First-principles data

Formula	Symmetry	System	Functional	Mean nearest-neighbour distance [Å]	Vertical distance between the film's topmost and bottommost nuclei [Å]	Minimum nearest-neighbour distance [Å]
tungsten chromium boride (W3CrB4)	Imm2	(100) surface, 7.7 Å film	r²SCAN	2.024	6.139	1.769
Pb4SnSe4Te	Cm	(010) surface, 4.3 Å film	HSE	2.822	2.226	2.726